Calculated properties

crystal & symmetry & method & result & measured \\
\hline
Ca3Pd & Pnma & r2SCAN & volumetric mass density 2.99 g/cc; energy above the lowest-energy combination of other phases 0 meV/atom; E$_{coh}$ 3.01 eV per atom; density of states at the Fermi level 0.59 per eV per atom & - \\
SrZr2TeS3 & I4/mmm & r²SCAN+rVV10 & volumetric mass density 4.74 g/cc; energy above the lowest-energy combination of other phases 66 meV/atom; E$_{coh}$ 5.53 eV per atom; density of states at the Fermi level 0.19 per eV per atom & - \\
ReMn3Sb2 & P-4m2 & r2SCAN & volumetric mass density 9.14 g/cc; energy above the lowest-energy combination of other phases 115 meV/atom; E$_{coh}$ 3.77 eV per atom; density of states at the Fermi level 0.50 per eV per atom & - \\
NaBa$_2$VO$_5$ & #11 & r2SCAN & volumetric mass density 4.76 g/cc; energy above the lowest-energy combination of other phases 14 meV/atom & - \\
RhSeF & #12 & r²SCAN+rVV10 & volumetric mass density 6.66 g/cc; energy above the lowest-energy combination of other phases 27 meV/atom; E$_{coh}$ 4.25 eV per atom & - \\
Ni$_3$S$_4$ & #227 & PBE & volumetric mass density 4.78 g/cc; energy above the lowest-energy combination of other phases -66 meV/atom; E$_{coh}$ 4.17 eV per atom; density of states at the Fermi level 0.65 per eV per atom & density 4.7 g/cm³ \\
Mo$_3$O$_2$S$_6$ & #150 & r²SCAN+D4 & volumetric mass density 4.26 g/cc; energy above the lowest-energy combination of other phases 259 meV/atom & - \\
Nb$_2$Bi$_2$N & #164 & r2SCAN & volumetric mass density 9.67 g/cc; E$_{coh}$ 4.91 eV per atom; density of states at the Fermi level 0.396 per eV per atom & - \\
NaPtAs & #109 & r2SCAN & volumetric mass density 7.65 g/cc; energy above the lowest-energy combination of other phases 86 meV/atom; E$_{coh}$ 3.74 eV per atom; density of states at the Fermi level 0.29 per eV per atom & - \\
Cu$_3$PaSe$_4$ & #215 & r2SCAN & volumetric mass density 6.05 g/cc; energy above the lowest-energy combination of other phases 266 meV/atom; E$_{coh}$ 4.02 eV per atom & - \\
LiInSe$_2$ & #33 & r2SCAN & volumetric mass density 4.39 g/cc; energy above the lowest-energy combination of other phases -72 meV/atom; E$_{coh}$ 3.31 eV per atom & density 4.47 g/cm³ (orthorhombic) \\
CaPd$_3$ & #194 & r2SCAN & volumetric mass density 8.62 g/cc; energy above the lowest-energy combination of other phases 86 meV/atom; E$_{coh}$ 4.08 eV per atom; density of states at the Fermi level 0.89 per eV per atom & - \\